Computed values

crystal & space group & functional & remark & E_f [eV atom⁻¹] \\
\hline
rhombohedral Ti3Mo3Au2 & #155 & PET-MAD-S 1.6 (machine-learned potential) & - & -0.2 \\
tetragonal HfPtPdZn & #119 & PBEsol & - & -0.8 \\
orthorhombic ordered Ta1.5Nb0.5WRu & #25 & PET-OMat-S (machine-learned potential) & - & -0.3 \\
Fe3Cu4Ga & P4/mmm & r2SCAN & - & 0.1 \\
orthorhombic Hf3ZrCN3 & #47 & PBEsol & - & -1.8 \\
MgVO2 & C2/m & WC & doubtful: it includes the strain energy of another functional's geometry & -2.2 \\
monoclinic ordered AuAlSe0.5S1.5 & #8 & PBEsol & - & -0.6 \\
rhombohedral Al4PBiSb2 & #160 & PET-MAD-S 1.6 (machine-learned potential) & - & -0.2 \\